Relaxed structures from a DFT study of In on Si's site next to Pt on Si's site in Si (Fd-3m)

They can include metastable forms and reference structures, such as a clean host or a free molecule. Learned potentials proposed many of the starting structures, and made any amorphous part.

A periodic cell (InPtSi214, net moment 1 μB), relaxed in HSE06:
216
Lattice="16.3327 0 0 0 0 16.3327 0 -16.3327 0" pbc="T T T"
Si 6.119 -15.651 0.682
Si 11.574 -15.654 0.678
Si 3.402 -12.912 0.67
Si 8.844 -12.93 0.68
Si 14.312 -12.944 0.653
Si 0.681 -10.202 0.677
Si 6.129 -10.204 0.68
Si 11.575 -10.214 0.676
Si 3.407 -7.487 0.682
Si 8.846 -7.493 0.682
Si 14.288 -7.486 0.682
Si 0.678 -4.769 0.684
Si 6.127 -4.764 0.683
Si 11.556 -4.776 0.684
Si 3.387 -2.045 0.685
Si 8.846 -2.04 0.683
Pt 0.946 -15.53 0.81
Si 14.215 -2.129 0.824
Si 4.743 -14.3 2.033
Si 10.21 -14.295 2.037
Si 15.7 -14.314 2.009
Si 2.046 -11.559 2.036
Si 7.479 -11.576 2.041
Si 12.947 -11.582 2.035
Si 10.209 -8.857 2.042
Si 4.767 -8.848 2.042
Si 15.652 -8.846 2.04
Si 2.042 -6.128 2.043
Si 7.488 -6.127 2.046
Si 12.923 -6.133 2.047
Si 10.204 -3.403 2.046
Si 7.482 -0.68 2.042
Si 15.641 -3.461 2.093
Si 4.763 -3.404 2.051
Si 12.891 -0.691 2.083
Si 2.027 -0.765 2.155
Si 3.404 -15.664 3.42
Si 8.844 -15.652 3.402
Si 14.317 -15.677 3.383
Si 0.702 -12.939 3.392
Si 6.11 -12.938 3.395
Si 11.579 -12.938 3.394
Si 3.406 -10.207 3.402
Si 8.846 -10.217 3.4
Si 14.295 -10.213 3.398
Si 0.681 -7.49 3.405
Si 6.129 -7.49 3.404
Si 11.565 -7.495 3.404
Si 3.404 -4.772 3.407
Si 8.848 -4.767 3.406
Si 14.283 -4.806 3.44
Si 6.127 -2.043 3.406
Si 11.538 -2.043 3.436
Si 0.656 -2.114 3.469
Si 12.949 -14.297 4.748
Si 2.046 -14.297 4.771
Si 7.479 -14.291 4.757
Si 4.763 -11.571 4.761
Si 10.213 -11.576 4.756
Si 15.654 -11.578 4.754
Si 7.49 -8.852 4.763
Si 12.93 -8.854 4.762
Si 2.045 -8.849 4.762
Si 15.653 -6.151 4.787
Si 4.769 -6.131 4.765
Si 10.209 -6.128 4.766
Si 2.052 -3.442 4.804
Si 7.488 -3.406 4.768
Si 12.926 -3.407 4.771
Si 4.774 -0.688 4.777
Si 10.188 -0.68 4.782
Si 15.651 -0.692 4.781
Si 0.682 -15.656 6.129
Si 6.13 -15.652 6.129
Si 11.576 -15.655 6.117
Si 3.405 -12.931 6.125
Si 8.846 -12.933 6.115
Si 14.295 -12.935 6.119
Si 0.685 -10.216 6.116
Si 6.127 -10.211 6.121
Si 11.567 -10.212 6.12
Si 3.405 -7.49 6.125
Si 8.848 -7.488 6.125
Si 14.287 -7.5 6.134
Si 0.677 -4.788 6.149
Si 6.126 -4.766 6.126
Si 11.567 -4.767 6.131
Si 3.406 -2.047 6.134
Si 8.841 -2.044 6.137
Si 14.283 -2.047 6.137
Si 4.766 -14.29 7.484
Si 10.209 -14.29 7.475
Si 15.652 -14.292 7.486
Si 2.045 -11.57 7.482
Si 7.49 -11.57 7.481
Si 12.93 -11.57 7.477
Si 15.655 -8.855 7.477
Si 4.768 -8.849 7.484
Si 10.21 -8.847 7.485
Si 2.048 -6.135 7.496
Si 7.488 -6.125 7.488
Si 12.932 -6.126 7.49
Si 4.77 -3.405 7.492
Si 10.209 -3.404 7.492
Si 15.652 -3.406 7.493
Si 2.044 -0.682 7.49
Si 7.487 -0.68 7.487
Si 12.925 -0.681 7.491
Si 3.407 -15.651 8.845
Si 14.288 -15.65 8.846
Si 8.846 -15.65 8.84
Si 0.681 -12.927 8.842
Si 6.128 -12.929 8.842
Si 11.565 -12.928 8.837
Si 3.404 -10.208 8.843
Si 8.847 -10.207 8.844
Si 14.287 -10.198 8.832
Si 0.68 -7.493 8.84
Si 6.126 -7.485 8.847
Si 11.568 -7.484 8.848
Si 0.682 -2.042 8.849
Si 6.139 -2.043 8.844
Si 3.406 -4.765 8.85
Si 8.849 -4.764 8.851
Si 14.29 -4.762 8.854
Si 11.567 -2.041 8.855
Si 2.041 -14.29 10.204
Si 7.487 -14.287 10.206
Si 12.923 -14.286 10.199
Si 4.768 -11.568 10.202
Si 10.209 -11.566 10.204
Si 15.653 -11.546 10.182
Si 2.048 -8.837 10.197
Si 7.488 -8.844 10.207
Si 12.931 -8.842 10.206
Si 4.769 -6.122 10.211
Si 10.212 -6.121 10.211
Si 15.655 -6.131 10.2
Si 2.046 -3.401 10.208
Si 7.492 -3.401 10.214
Si 12.936 -3.395 10.22
Si 4.784 -0.677 10.191
Si 10.197 -0.677 10.204
Si 15.652 -0.678 10.206
Si 14.282 -12.892 11.526
Si 0.676 -10.183 11.545
Si 3.434 -2.037 11.541
Si 0.678 -15.648 11.564
Si 6.125 -15.649 11.57
Si 11.555 -15.648 11.556
Si 3.403 -12.926 11.561
Si 8.847 -12.926 11.565
Si 6.125 -10.206 11.566
Si 11.567 -10.201 11.564
Si 3.405 -7.483 11.567
Si 8.848 -7.481 11.568
Si 14.289 -7.478 11.569
Si 0.683 -4.772 11.56
Si 6.129 -4.76 11.572
Si 11.571 -4.757 11.575
Si 8.847 -2.037 11.578
Si 14.3 -2.031 11.581
Si 4.759 -14.282 12.932
Si 10.204 -14.286 12.929
Si 15.64 -14.239 12.871
Si 7.487 -11.565 12.927
Si 12.925 -11.561 12.924
Si 2.051 -11.529 12.892
Si 4.77 -8.84 12.927
Si 10.209 -8.84 12.928
Si 15.652 -8.838 12.925
Si 2.046 -6.124 12.93
Si 7.492 -6.119 12.931
Si 12.935 -6.112 12.937
Si 4.766 -3.401 12.932
Si 10.218 -3.391 12.941
Si 15.67 -3.406 12.926
Si 2.08 -0.678 12.888
Si 7.48 -0.677 12.936
Si 12.922 -0.658 12.919
Si 14.214 -15.508 14.203
Si 0.654 -12.863 14.22
Si 0.823 -2.118 14.215
Si 3.381 -15.647 14.294
Si 8.846 -15.649 14.293
Si 6.126 -12.926 14.289
Si 11.537 -12.896 14.288
Si 3.406 -10.198 14.285
Si 8.84 -10.196 14.288
Si 14.282 -10.193 14.284
Si 0.682 -7.483 14.29
Si 6.138 -7.489 14.289
Si 11.566 -7.476 14.291
Si 3.434 -4.792 14.294
Si 8.847 -4.754 14.295
Si 14.3 -4.751 14.301
Si 6.112 -2.033 14.299
Si 11.585 -2.029 14.303
Si 2.016 -14.178 15.576
Si 12.89 -14.248 15.64
Si 4.773 -11.556 15.644
Si 15.649 -11.548 15.639
Si 2.044 -8.842 15.65
Si 7.482 -14.29 15.653
Si 10.188 -11.55 15.652
Si 7.487 -8.846 15.652
Si 12.924 -8.84 15.651
Si 4.785 -6.142 15.655
Si 10.196 -6.128 15.655
Si 15.652 -6.127 15.654
Si 2.081 -3.445 15.654
Si 7.48 -3.396 15.655
Si 12.923 -3.413 15.673
Si 4.743 -0.67 15.663
Si 10.208 -0.678 15.654
In 15.654 -0.663 15.668
